First-principles data

At the r2SCAN on HSE06 geometries level, Mg replacing Al neighboring Mg replacing Al in AlN (charge -1, spin 1/2, about Cs symmetry, nucleus: N with 3 Al at 1.85 to 1.87 Å and 1 Mg at 2.06 Å, 3.12 Å from the atom with the most spin) (remark: in a test radical the isotropic part was over 25% off the all-electron value) shows an isotropic ¹⁴N hyperfine coupling a of 7.04 MHz and an axial ¹⁴N hyperfine coupling b (A∥ = a + 2b) of 5.03 MHz.